Within PET-OMat-S (machine-learned potential), Mo3W5N8 (C2/m) is found to have a ΔHf of -0.35 eV atom⁻¹. Within GAM, In3Sn3GaBi (Pmm2) is found to have a density of states N(E) averaged over approximately EF ± 0.4 eV of 0.487 states/eV per atom. Niobium on the cobalt site (NbCo) in B20 CoSi (P2_13) (site fraction 1/16) was studied in r²SCAN+rVV10, where its calculated HOMO-LUMO gap equals 0.000 eV. Within PBEsol+DMFT, a neutral Fe vacancy (site 3 of 3) in V2Fe3Pt3 (Pmmm) (32-atom cell) is found to have a maximum dynamically screened moment of a d shell in the paramagnetic state of 1.713 μ_B and a max. d-shell μ_inst of 2.363 μ_B. Within r²SCAN+SOC, a (100)-oriented surface of Ta2VRu5 (Pbam) (13.3 Å thick film) is found to have a density of states N(E) averaged over approximately EF ± 0.2 eV of 0.609 states/eV per atom. A (100)-oriented surface of ZnSe (Pmmn) (4.0 Å thick film) was studied in hybrid DFT (HSE06), where its IP equals 6.70 eV. When ZnSe (F-43m) is measured, the ionisation energy is 6.7 eV (approximate). K2Au2ZrTe4 (C222) was studied in SevenNet-l3i5 (machine-learned potential), where its mean atomic volume equals 34.7 Å³ per atom. Within DFT-PBEsol, Pt5NiCu4 (P4/mmm) (remark: without LO-TO splitting) is found to have a highest-frequency Γ mode without LO–TO splitting of 251 cm⁻¹.